Crystal & Symmetry & Theory & Remark & Energy of formation [eV per atom] \\
\hline
PtCoW$_{2}$Si$_{2}$ & R$\bar{3}$m, #166 & r2SCAN+rVV10 & - & 0.35 \\
PtHfTe$_{4}$ & C2/m, #12 & PET-OMAD-S (machine-learned potential) & doubtful: it includes the strain energy of another functional's geometry & -0.47 \\
Cu2Co3In3 & P-62m & r2SCAN meta-GGA & - & 0.26 \\
GaIn$_{4}$P$_{4}$As & R3m, #160 & DFT (PBEsol) & - & -0.21 \\